DFT results

compound  system  functional  remark  result
SiH2F* → SiHF* + H* on Mo(321)  -  r2SCAN+rVV10//rev-vdW-DF2  the same calculation in rev-vdW-DF2 missed its lab check  activation barrier from the adsorbed reactant 0.07 eV
the reaction Ta(NH2)F4* → Ta(HF)(NH)F3* on N-terminated ε-TaN(10-11)  -  RPBE//rev-vdW-DF2  -  activation barrier from the adsorbed reactant 1.56 eV
*CH3NHCH2 → *CH3NHCH + *H on CoSi2(111) (Si-terminated)  -  r2SCAN+rVV10//rev-vdW-DF2  the same calculation in rev-vdW-DF2 missed its lab check  activation barrier from the adsorbed reactant 0.59 eV
cleavage of a bond to I in SiI2N(C(CH3)(NCH3))(CH3)* forming SiIN(C(CH3)(NCH3))(CH3)* and I* on CoSi(100) terminated by a mixed Co/Si layer  -  r2SCAN+rVV10//rev-vdW-DF2  the same calculation in rev-vdW-DF2 missed its lab check; the saddle has no imaginary mode on a rigid slab; the slab's lower magnetic state isn't used  activation barrier from the adsorbed reactant 0.21 eV
reaction Ti(N(CH3)2)(NH2)* → Ti(HN(CH3)2)(NH)* on N/Ti-terminated TiN(100)  -  rev-vdW-DF2  this method missed its lab check  activation barrier from the adsorbed reactant 2.19 eV
SiCl3CH3(ads) → SiCl2CH3(ads) + Cl(ads) on hexagonal MoSi2(10-11) (Si termination)  -  rev-vdW-DF2  this method missed its lab check  activation barrier from the adsorbed reactant 0.88 eV; energy of the transition state relative to the gas-phase reactant 0.41 eV
reaction Ru(Me-amd)2(CO)* → Ru(Me-amd)(CO)* + Me-amd* on Ru(10-11)  Me-amd: N,N'-dimethylacetamidinate  r2SCAN+rVV10//rev-vdW-DF2  the same calculation in rev-vdW-DF2 missed its lab check  activation barrier from the adsorbed reactant 0.63 eV
the reaction CH3* → CH2* + H* on Al/Co-terminated CoAl(110)  -  rev-vdW-DF2  this method missed its lab check  activation barrier from the adsorbed reactant 0.39 eV
CH3N(CH2)CH2CN(CH3)CH3* → CH3N(CH)CH2CN(CH3)CH3* + H* on Co(0001)  -  RPBE//rev-vdW-DF2  -  activation barrier from the adsorbed reactant 0.36 eV
the reaction chain-C6* → 2 CCC* on Al-terminated Al3Ta(110)  chain-C6: a chain of bare carbon atoms  RPBE//rev-vdW-DF2  -  activation barrier from the adsorbed reactant 1.27 eV
conversion of the ring species cyclo[C(CH2)CHCHCHCH]* to cyclo[C(CH)CHCHCHCH]* with release of H* onto Rh(111)  -  rev-vdW-DF2  this method missed its lab check  activation barrier from the adsorbed reactant 0.96 eV; energy of the transition state relative to the gas-phase reactant -2.73 eV
fragmentation of surface-bound SiCl3N(CH3)2 into surface-bound N(CH3)2 and SiCl3 on the Si-terminated (021) plane of C49-type TiSi2 (a shortest, b longest)  -  r2SCAN+rVV10//rev-vdW-DF2  the same calculation in rev-vdW-DF2 missed its lab check; only an estimate, as no saddle converged  activation barrier from the adsorbed reactant 1.79 eV; energy of the transition state relative to the gas-phase reactant 1.10 eV
*CH3CH2CHC → *CH3CHCHC + *H on Al3Ti(110) (Al-terminated)  -  RPBE//rev-vdW-DF2  -  activation barrier from the adsorbed reactant 1.21 eV
NH* + * → H* + N* on W(110), with * a surface site  -  RPBE//rev-vdW-DF2  -  activation barrier from the adsorbed reactant 1.24 eV
HCOO* → CO2* + H* on Ir(211)  -  optB88-vdW//rev-vdW-DF2  the same calculation in rev-vdW-DF2 missed its lab check; a much lower path may exist  activation barrier from the adsorbed reactant 1.16 eV
Al(N(CH3)2)3I* → Al(N(CH3)2)3* + I* on the Al-terminated γ-TiAl(110) surface  -  optB88-vdW//rev-vdW-DF2  the same calculation in rev-vdW-DF2 missed its lab check  activation barrier from the adsorbed reactant 0.85 eV
reaction H2* → 2 H* on Al-terminated θ-CuAl2(001) precovered with 9.6 Cl per nm²  1.46 nm² surface supercell  r2SCAN+rVV10//rev-vdW-DF2  the same calculation in rev-vdW-DF2 missed its lab check on clean surfaces' barriers; the surface itself rearranges; the layer has a lower arrangement that the search missed; the saddle has no imaginary mode on a rigid slab; may include a further rebuilding of the surface; DFT didn't follow the whole path  activation barrier from the adsorbed reactant 1.10 eV; reverse activation barrier from the separately adsorbed products 1.52 eV
SiClCH3(ads) → CH3(ads) + SiCl(ads) on NiSi2(111) with Si termination  -  r2SCAN+rVV10//rev-vdW-DF2  the same calculation in rev-vdW-DF2 missed its lab check  activation barrier from the adsorbed reactant 1.31 eV
cleavage of hydrogen from surface-bound SiH2, with SiH and H both staying adsorbed, on tetragonal WSi2(112) terminated by silicon  -  rev-vdW-DF2  this method missed its lab check; the barrier may be too low, as DFT didn't follow the whole path  activation barrier from the adsorbed reactant 0.56 eV
reaction Ni(Cp)* → Ni(cyclo[CCHCHCHCH])* + H* on Al/Ni-terminated NiAl(110) precovered with 3.2 I per nm²  0.94 nm² surface supercell  r2SCAN+rVV10//rev-vdW-DF2  the same calculation in rev-vdW-DF2 missed its lab check on clean surfaces' barriers; the barrier may be too high, as the path starts above the reactants' lowest state  activation barrier from the adsorbed reactant 2.01 eV; reverse activation barrier from the separately adsorbed products 1.10 eV
the reaction SiH2F* → SiHF* + H* on Si-terminated NbSi2(10-12)  -  RPBE//rev-vdW-DF2  further bonds break past the saddle  activation barrier from the adsorbed reactant 0.12 eV
CH3I* → CH3* + I* on Al/Rh-terminated RhAl(110)  -  r2SCAN+rVV10//rev-vdW-DF2  the same calculation in rev-vdW-DF2 missed its lab check  activation barrier from the adsorbed reactant 0.60 eV; energy of the transition state relative to the gas-phase reactant -0.45 eV
CH2C(CH2)OH* → CH2C(CH)OH* + H* on Ni(111)  -  r2SCAN+rVV10//rev-vdW-DF2  the same calculation in rev-vdW-DF2 missed its lab check  activation barrier from the adsorbed reactant 0.58 eV
reaction Mo((CH3)3CN)2(N(CH3)2)2(NH)* → Mo((CH3)3CN)2(N(CH3)2)(NH)* + N(CH3)2* on Mo/N-terminated β-Mo2N(001)  -  RPBE//rev-vdW-DF2  -  activation barrier from the adsorbed reactant 0.81 eV
SiI3CH3* → SiI2CH3* + I* on Cu(111)  -  r2SCAN+rVV10//rev-vdW-DF2  the same calculation in rev-vdW-DF2 missed its lab check  activation barrier from the adsorbed reactant 0.06 eV; energy of the transition state relative to the gas-phase reactant -1.09 eV
*SiClI → *SiCl + *I on Mo3Si(110) (Si-terminated)  -  r2SCAN+rVV10//rev-vdW-DF2  the same calculation in rev-vdW-DF2 missed its lab check  activation barrier from the adsorbed reactant 0.19 eV
AlBrCl* → AlBr* + Cl* on Al/Sc-terminated Al3Sc(111)  -  rev-vdW-DF2  this method missed its lab check  activation barrier from the adsorbed reactant 0.20 eV